crystal & system & theory & remark & band centre of the lowest Zr d band within the conduction band, measured from the valence band maximum [eV] & bottom of the lowest Zr d level in the conduction band, above the valence band edge [eV] & lowest Zr d conduction-band resonance, upper edge above the VBM [eV] & filling fraction of the lowest-lying Zr d state in the conduction band [%] & Zr-projected weight of the lowest Zr d state in the conduction band [%] \\
\hline
GaN (hexagonal, P63mc) with 2.78% Zr occupancy on the Ga site (1.2×10²¹ cm⁻³) & periodic array of neutral dopants, at the undoped r2SCAN lattice, no spin-orbit coupling & HSE06 on r2SCAN geometries & not checked against measurements & 5.13 & 4.93 & 5.41 & 0.0 & 52 \\